Calculated properties

r²SCAN+D3(BJ)-ATM gives a neutral N vacancy (site 3 of 3) in Ta2Nb3N5 [P-6m2] (40-atom cell, from the pure elements) a formation energy of 5.03 eV. PBEsol+D3(BJ) predicts that neutral antisite Al on the As sublattice (AlAs) in tetragonal ordered AlAs0.5P0.5 [P-4m2, no. 115] (32-atom cell, μ_i = μ_i(pure element)) (remark: doubtful: it includes the strain energy of another functional's geometry) has a formation energy of 3.87 eV. PBE gives a neutral As vacancy in ZrCuSiAs [P4/nmm] (32-atom cell, from the pure elements) a formation energy of 2.11 eV. PET-OMat-S (machine-learned potential) predicts that a neutral Li interstitial defect (Li_i) in trigonal In5AlN6 [P3m1, no. 156] (36-atom cell, μ_i = μ_i(pure element)) has a formation energy of 0.24 eV. PBEsol gives the neutral Al vacancy (VAl) in cubic CoAl2O4 [Fd-3m, no. 227] (28-atom cell, μ_i = μ_i(pure element)) (remark: doubtful) a formation energy of 7.45 eV. PET-MAD-S 1.6 (machine-learned potential) gives a neutral W vacancy (next to 8 W) in NbW3 [P4/mmm] (32-atom cell, Nb-rich) a formation energy of 4.12 eV. r2SCAN gives neutral interstitial Al (Al_i) in low kalsilite (KAlSiO4) (42-atom cell, μ_i = μ_i(pure element)) (remark: doubtful: it includes the strain energy of another functional's geometry) a formation energy of 3.34 eV. PBEsol gives a neutral Ni-on-Si antisite (10-fold site) in CoNiSi4 [R-3m] (24-atom cell, from the pure elements) a formation energy of 1.15 eV. PBE predicts that the neutral Ge vacancy (VGe) in tetragonal GeS2 [I-42d, no. 122] (24-atom supercell, Ge-rich conditions) has a formation energy of 3.19 eV. PBEsol gives a neutral N vacancy (next to 4 Ga) in Ga3AlN2P2 [P3m1] (32-atom cell, from the pure elements) a formation energy of 1.95 eV. PET-OMat-S (machine-learned potential) gives the neutral Al vacancy (VAl) in rhombohedral Sc2InAl2N5 [R-3m, no. 166] (40-atom cell, μ_i = μ_i(pure element)) a formation energy of 7.16 eV. PET-OMat-S (machine-learned potential) gives the neutral Ti vacancy (VTi) in tetragonal TiTaNbC3 [I4mm, no. 107] (30-atom cell, μ_i = μ_i(pure element)) a formation energy of 5.44 eV. WC predicts that the neutral In vacancy (VIn) in orthorhombic ordered In0.25Al0.75Sb [Amm2, no. 38] (32-atom cell, μ_i = μ_i(pure element)) (remark: doubtful: it includes the strain energy of another functional's geometry) has a formation energy of 2.13 eV. LDA predicts that neutral antisite Sc on the Ba sublattice (ScBa) in tetragonal Ba2ScTaO6 [P4/mmm, no. 123] (30-atom cell, μ_i = μ_i(pure element)) (remark: doubtful: it includes the strain energy of another functional's geometry) has a formation energy of 1.16 eV. rev-vdW-DF2 predicts that a neutral Te-on-Mo antisite in 2H-MoTe2 [P63/mmc] (under -2% of biaxial strain in the (0001) plane, 24-atom cell, Te-rich) has a formation energy of 2.74 eV. r²SCAN+SOC gives the neutral Si vacancy (VSi) (next to 3 Ge, 5 Mo and 2 Si) in orthorhombic Mo3GeSi5 [Fmm2, no. 42] (27-atom cell, μ_i = μ_i(pure element)) (remark: doubtful: it includes the strain energy of another functional's geometry) a formation energy of 2.68 eV. MACE-MPA-0 (machine-learned potential) gives the neutral S vacancy (VS) in orthorhombic CdZn3S2Se2 [Cmm2, no. 35] (32-atom cell, μ_i = μ_i(pure element)) a formation energy of 3.12 eV. PET-OMat-S (machine-learned potential) gives a neutral Ge-on-Si antisite in zinc-blende SiGe [F-43m] (32-atom cell, Ge-rich) a formation energy of 0.02 eV. PET-OMAD-S (machine-learned potential) gives neutral antisite Te on the Se sublattice (TeSe) (site 1 of 2) in a sheet of MoSeTe (36-atom cell, μ_i = μ_i(pure element)) a formation energy of 0.45 eV. PBEsol gives neutral antisite Sb on the As sublattice (SbAs) in trigonal In4PAsSb2 [P3m1, no. 156] ((0001) biaxial strain ε = -0.75% (indexed on the ordered crystal's axes), 32 atoms per cell, elemental reference states) a formation energy of 0.36 eV. rSCAN gives neutral antisite Se on the Te sublattice (SeTe) in orthorhombic Sn3Se2Te [Immm, no. 71] (30-atom cell, μ_i = μ_i(pure element)) (remark: doubtful: it includes the strain energy of another functional's geometry) a formation energy of -0.38 eV. PBEsol predicts that the neutral Si vacancy (VSi) (site 8 of 8) in trigonal GeSi2 [P3m1, no. 156] (36-atom supercell, Ge-rich conditions) (remark: doubtful: it includes the strain energy of another functional's geometry) has a formation energy of 3.07 eV. rSCAN gives neutral interstitial Pb (Pb_i) in rhombohedral MgPb3Se4 [R-3m, no. 166] (32-atom cell, μ_i = μ_i(pure element)) (remark: doubtful: it includes the strain energy of another functional's geometry) a formation energy of 3.12 eV. PBE gives the neutral Ni vacancy (VNi) in cubic NiSe2 [Pa-3, no. 205] (24-atom supercell, Ni-rich conditions) (remark: doubtful: it includes the strain energy of another functional's geometry) a formation energy of 0.78 eV. WC predicts that a neutral P-on-In antisite (site 3 of 5) in In5AlPAs5 [P1] (24-atom cell, from the pure elements) (remark: doubtful: it includes the strain energy of another functional's geometry) has a formation energy of 1.95 eV. r²SCAN+SOC gives neutral interstitial Mo (Mo_i) in orthorhombic Mo2SBr2 [Cmcm, no. 63] (30-atom cell, μ_i = μ_i(pure element)) (remark: doubtful: it includes the strain energy of another functional's geometry) a formation energy of 3.64 eV. r2SCAN gives a neutral Li interstitial in GeSi3O8 [Cmmm] (24-atom cell, from the pure elements) (remark: doubtful: it includes the strain energy of another functional's geometry) a formation energy of 2.81 eV. r2SCAN gives a neutral Se-on-Ge antisite in BaLiAgGeSe4 [I-4] (32-atom cell, from the pure elements) a formation energy of 2.69 eV. SevenNet-l3i5 (machine-learned potential) gives a neutral N vacancy in Li2PNO2 [Cmc21] (48-atom cell, from the pure elements) a formation energy of 2.91 eV. SevenNet-l3i5 (machine-learned potential) predicts that the neutral Zr vacancy (VZr) in trigonal ZrTa2C3 [P-3m1, no. 164] (24-atom cell, μ_i = μ_i(pure element)) has a formation energy of 5.49 eV. PBEsol+D3(BJ) predicts that the neutral Te vacancy (VTe) in tetragonal Zn3SeTe2 [I-4m2, no. 119] (30-atom cell, μ_i = μ_i(pure element)) (remark: doubtful: it includes the strain energy of another functional's geometry) has a formation energy of 3.20 eV. LDA gives a neutral W-on-Mo antisite (site 1 of 2) in WMo3Se8 [P-6m2] (48-atom cell, from the pure elements) (remark: doubtful: it includes the strain energy of another functional's geometry) a formation energy of 0.36 eV.